First-principles data

[LAK on r²SCAN geometries] amorphous InGaZnO4 cooled from the melt at 270 K/ps, Ga atom (bonded to 4 O; 3.21 Å from the defect) at an O vacancy (charge 0; the missing O was bonded to 2 In and 1 Ga; nearest metals Ga at 1.7 Å, In at 2.0 Å, In at 2.5 Å, Zn at 2.9 Å and In at 3.0 Å) (remark: such values missed their lab check; a learned potential made the glass): gallium-71 quadrupolar coupling C_Q = 18.4 MHz